First-principles data

Compound & Space group & System & Theory & Calculated bandgap [eV] & lab value \\
\hline
Br1 Cs1 O6 Pd1 & P312 & - & DD-r2SCANH & 3.87 & - \\
UCoGa & P-62m & +2.4% biaxial strain in the (0001) plane & optB88-vdW+SOC & 0.00 & unstrained UCoGa (ZrNiAl type, P-62m): band gap = 0 eV (a metal, no gap) \\